[RPBE//rev-vdW-DF2] dissociation of adsorbed Al(CH₃CH(CH₂)CH₃)Br into adsorbed AlBr and adsorbed CH₃CH(CH₂)CH₃ on Al-terminated D023-ZrAl₃(110) (remark: this method puts whole depositions too far uphill): reaction energy (each species adsorbed separately) = 0.30 eV
[RPBE//rev-vdW-DF2] reaction Ni(iPr-amd)* → Ni* + iPr-amd* on Al-terminated Ni2Al3(10-11), iPr-amd: N,N'-diisopropylacetamidinate (remark: this method puts whole depositions too far uphill): reaction energy (each species adsorbed separately) = -0.37 eV
[r2SCAN+rVV10] hydroxylated rutile SnO₂ (110) surface with terminal and bridging OH densities of 4.7 and 4.7 nm⁻² respectively, reaction O-InCl2* + H2O → O-InCl(OH)* + HCl (co-reactant's ligand exchange; following O-H* + InCl3 → O-InCl2* + HCl; the grafted In is bonded to one O and one OH of the surface), surface cell area 1.29 nm² (remark: not checked against measurements; other bonds change too; sensitive to the slab's thickness): reaction energy (from the separated reactants to the separated products) = 0.58 eV, desorption energy of the gaseous product = 0.45 eV
[RPBE//rev-vdW-DF2] HCOOH(a) → HCOO(a) + H(a) on the Mo(321) surface with a preadsorbed chlorine density of 7.2 atoms/nm², 1.11 nm² surface supercell (remark: not checked against measurements; the layer rearranges into a higher form than its reference, and a lower one may exist): reaction energy (each species adsorbed separately) = -0.90 eV
[r2SCAN+rVV10] RuAl(110) with 1.0 F per nm² on its terrace, etch step *RuF2 + *F → RuF3(g) (the Ru is an adatom, and takes F from the terrace), 1.00 nm² cell (remark: not checked against measurements; r2SCAN+rVV10's magnetism here may be an artefact): reaction energy (to the adsorbed products, before desorption) = 0.82 eV, reaction energy (to the adsorbed product in its lowest form found) = 0.21 eV
[RPBE//rev-vdW-DF2] the reaction NH2* → NH* + H* on Ir(100) (remark: not checked against measurements): reaction energy (each species adsorbed separately) = 0.30 eV
[RPBE//r2SCAN+rVV10] clean Pt(111), reaction OMe* → O* + CH3* (ligand's decomposition on a metal; following MeOH → OMe* + H), surface cell area 1.07 nm² (remark: not checked against measurements; its electronic state is in doubt): reaction energy = -0.08 eV
[rev-vdW-DF2//r2SCAN+rVV10] bare m-ZrO₂(1̄11) surface, etch step *OH + *OH → *O + H2O(g) (H2O forming from OH and a neighbouring OH; once the site has reacted with 2 HCl), surface unit cell of 1.33 nm² (remark: not checked against measurements; the initial surface may have a lower form): reaction energy (to the separated products) = 2.58 eV, reaction energy (to the adsorbed products, before desorption) = 0.74 eV
[rev-vdW-DF2//r2SCAN+rVV10] surface-chlorinated monoclinic HfO₂(1̄11) (Cl coverage: 9.2 atoms/nm²), ligand transfer Cl* + Zn(C2H5)2 → C2H5* + ZnCl(C2H5), which hands C2H5 to a top Hf atom (originally bonded to 4 O and 3 Cl), surface unit cell of 1.31 nm² (remark: not checked against measurements; a far lower form of the product probably exists; includes the strain of a crowded layer; the product has a lower form): reaction energy (from the separated reactants to the separated products) = 0.82 eV
[r2SCAN+rVV10] NH₂/NH-terminated β-Si₃N₄(0001) (6.0 and 6.0 nm⁻², respectively), reaction N-H* + N-Zr(C5H5)(NMe2)2* → (N)2Zr(C5H5)(NMe2)* + HNMe2 (later ligand exchange; following N-H* + ZrCp(NMe2)3 → N-Zr(C5H5)(NMe2)2* + HNMe2; the grafted Zr is bonded to one NH of the surface), 1.50 nm² surface cell (remark: not checked against measurements; may be largely strain): reaction energy (to the separated products) = 0.40 eV, reaction energy (to the adsorbed products, before desorption) = -0.05 eV, desorption energy of the gaseous product = 0.46 eV
[optB88-vdW//rev-vdW-DF2] the reaction TiBr* → Ti* + Br* on Si/Ti-terminated C54-TiSi2(131) (axes a < b < c) (remark: this method puts whole depositions too far uphill): reaction energy (each species adsorbed separately) = 0.61 eV
[rev-vdW-DF2] the reaction Al(CH3CH(CH2)CH3)I2* → AlI2* + CH3CH(CH2)CH3* on Al/Cu-terminated θ-CuAl2(101) (remark: this method puts whole depositions too far uphill): reaction energy (each species adsorbed separately) = 0.34 eV
[optB88-vdW//rev-vdW-DF2] reaction Hf(MeCp)(CH3)* → Hf(MeCp)* + CH3* on Hf/N-terminated HfN(100) (remark: this method puts whole depositions too far uphill): reaction energy (each species adsorbed separately) = 0.71 eV
[HSE06-D3(BJ)//r2SCAN+rVV10] clean NiO(100) slab, etch step CF3I(g) → CF3 (near the surface, with no covalent bond to it) + I (on 2 Ni) (CF3I breaking its C-I bond), surface unit cell of 1.38 nm² (remark: not checked against measurements; no Hubbard U; the product is barely a minimum): reaction energy (from the separated reactants to the product) = 1.17 eV
[rev-vdW-DF2] bond scission in CH₃OH* to give CH₃* and OH* on Rh(211) with a pre-existing CO adlayer of density 9.4 nm⁻², 1.07 nm² surface supercell (remark: not checked against measurements; the layer rearranges into a higher form than its reference, and a lower one may exist): reaction energy (each species adsorbed separately) = 0.37 eV
[RPBE//rev-vdW-DF2] fragmentation SiH₃OCH₃(a) → CH₃O(a) + SiH₃(a) on (210)-oriented HfSi with silicon termination (axis convention b < c < a) (remark: not checked against measurements): reaction energy (each species adsorbed separately) = -0.32 eV